## cadmium germanium diarsenide in Amm2, no. 38, +2% biaxial strain in the (001) plane
SevenNet-0 (machine-learned potential) results
energy relative to the unstrained cell: 1.668 meV/atom
mean in-plane stress, positive in tension: 0.498 GPa

## HgZnSTe in Pmm2, +0.8% biaxial strain in the (001) plane
Stillinger-Weber (force field) results
energy relative to the unstrained cell: 0.744 meV/atom
mean in-plane stress, positive in tension: 0.575 GPa

## ScAl3C3 in P63/mmc, +2.25% biaxial strain in the (0001) plane
PBEsol results
energy relative to the unstrained cell: 14.78 meV/atom
mean in-plane stress, positive in tension: 9.287 GPa

## Hg<sub>2</sub>CdTe<sub>3</sub> in C2, no. 5, +1.2% biaxial strain in the (001) plane
PBE results
energy relative to the unstrained cell: 0.614 meV/atom
mean in-plane stress, positive in tension: 0.293 GPa

## WMoO<sub>6</sub> in Pmm2, no. 25, +1.5% biaxial strain in the (010) plane
PBE results
energy relative to the unstrained cell: 5.444 meV/atom
mean in-plane stress, positive in tension: 4.206 GPa

## Pb<sub>3</sub>SnSeTe<sub>3</sub> in P4/mmm, no. 123, +1% uniaxial strain along [110], other dimensions held
LDA results
energy relative to the unstrained cell: 1.297 meV/atom
uniaxial stress, positive in tension: 1.336 GPa

## cubic lanthanum aluminum oxide, -0.8% biaxial strain in the (001) plane
PBEsol+D3(BJ) results
energy relative to the unstrained cell: 1.865 meV/atom
mean in-plane stress, positive in tension: -3.624 GPa

## Pd in Fm-3m, -1% biaxial strain in the (001) plane
PET-OMAD-S (machine-learned potential) results
energy relative to the unstrained cell: 0.789 meV/atom
mean in-plane stress, positive in tension: -0.878 GPa